dangling bond of Si3≡C• type near the SiO2 interface with both polar faces of 4H-SiC (model 4), 0.8 Å into the 4H-SiC from interface 2, the C face, (000-1), of 4H-SiC against SiO2, total charge 0, reaction: C• + H2 → C-H + H by RPBE (remark: one path at one site in one model; the same calculation in HSE06 missed its lab check) -> IS energy referenced to the separated reactants, neutral dangling bond and gas-phase H2 0.54 eV, saddle-point energy relative to the neutral dangling bond and H2 at infinite separation 0.92 eV, energy of the final state with respect to the neutral dangling bond plus free H2 0.72 eV, ΔE(∞), reactants and products each at infinite separation 0.37 eV
silicon dangling bond back-bonded to three oxygen atoms near the interface of SiO2 with Si(111), 4.8 Å into the amorphous SiO2 from interface 2, total charge 0, reaction: Si• + H2 → Si-H + H by DFT (r2SCAN) (remark: one path at one site in one model; the same calculation in HSE06 missed its lab check) -> IS energy referenced to the separated reactants, neutral dangling bond and gas-phase H2 0.11 eV, saddle-point energy relative to the neutral dangling bond and H2 at infinite separation 0.46 eV, energy of the final state with respect to the neutral dangling bond plus free H2 0.31 eV, ΔE(∞), reactants and products each at infinite separation 0.38 eV